* InGa₄AlSb₆ in Pm, No. 6: MS2 (remark: doubtful: it includes the strain energy of another functional's geometry) energy of mixing from In5AlSb6 and Ga5AlSb6 in the Pm structure 10.76 meV/atom